compound, method, remark, valence offset (film less substrate) [eV], conduction offset (film less substrate) [eV]
R-3m RbNdSe2(0001) on Cmcm Al2TiO5(011), r²SCAN+rVV10 with HSE06 band edges, 4f levels left out, 4.05, 1.83
BaS (100) (Fm-3m) on PbSe (100) (Fm-3m), r²SCAN+rVV10 with HSE06 band edges, -, -1.56, 1.19
CaO₂H₂ (0001) (P-3m1) on WS₂ (0001) (P6₃/mmc), r²SCAN+rVV10 with HSE06 band edges, -, -0.565, 4.07
CaO (100) (Fm-3m) on Ca₅P₃O₁₂F (11-20) (P6₃/m), r²SCAN+rVV10 with HSE06 band edges, -, 2.15, -0.0837
"SrF₂ (110) (Fm-3m) on TiS₃ (001) (P2₁/m), fit 2", r²SCAN+rVV10 with HSE06 band edges, -, -2.93, 5.05
SrTiO₃ (100) (Pm-3m) on In₂S₃ (001) (I4₁/amd), r²SCAN+rVV10 with HSE06 band edges, -, -0.990, 0.414
Fm-3m NaBr(100) on I4/mcm KN3(001), r²SCAN+rVV10 with HSE06 band edges, -, -0.0216, -0.204
GaAs (111)B (F-43m) on Sb₂TeSe₂ (0001) (R3m), r²SCAN+rVV10 with HSE06 band edges, -, 0.990, 1.79
CdTe (111)B (F-43m) on BaI₂ (001) (Pnma), r²SCAN+rVV10 with HSE06 band edges, -, 1.68, -0.930
Cu₂MgSiS₄ (010) (Pmn2₁) on MgPSe₃ (0001) (R-3), r²SCAN+rVV10 with HSE06 band edges, -, 1.06, 1.17
"CaF₂ (111) (Fm-3m) on AgCl (100) (Fm-3m), fit 2", r²SCAN+rVV10 with HSE06 band edges, -, -3.74, 3.40
Fm-3m NaI(100) on I4/mmm Ca4Sb2O(001), r²SCAN+rVV10 with HSE06 band edges, -, -2.16, 0.942
"BaZrO₃ (110) (Pm-3m) on SiB₃ (100) (Imma), fit 2", r²SCAN+rVV10 with HSE06 band edges, -, -2.34, 0.154
Pna21 ZnGeN2(100) on P63mc ZnO(10-10), r²SCAN+rVV10 with HSE06 band edges, -, 0.825, 1.57
Cmc21 BaZnF4(010) on P4/mmm K2PdCl4(201), r²SCAN+rVV10 with HSE06 band edges, -, -2.29, 1.83
BeF₂ (10-10) (P3₁21) on MnF₂ (100) (P4₂/mnm), r²SCAN+rVV10 with HSE06 band edges, -, -4.14, 2.11
KF (100) (Fm-3m) on Ca₂Ta₂O₇ (100) (Fd-3m), r²SCAN+rVV10 with HSE06 band edges, -, -2.39, 2.30
GaAs (110) (F-43m) on SnS (100) (Pnma), r²SCAN+rVV10 with HSE06 band edges, -, 0.514, 0.591
P63/mmc InSe(0001) on R-3 CrCl3(0001), r²SCAN+rVV10 with HSE06 band edges, -, 2.74, -0.0480
P-3m1 MgCl2(0001) on Cmc21 Ag2GeS3(100), r²SCAN+rVV10 with HSE06 band edges, -, -2.86, 2.52
"Fm-3m BaSe(100) on P42/mnm MnF2(100), fit 2", r²SCAN+rVV10 with HSE06 band edges, -, 1.55, -0.602
"BaF₂ (110) (Fm-3m) on InNbO₄ (110) (P2/c), fit 2", r²SCAN+rVV10 with HSE06 band edges, -, -2.23, 1.73
Fm-3m CdO(100) on R-3c AlF3(10-14), r²SCAN+rVV10 with HSE06 band edges, -, 5.63, -4.24
"InP (110) (F-43m) on KMnF₃ (110) (Pm-3m), fit 2", r²SCAN+rVV10 with HSE06 band edges, -, 2.02, -1.68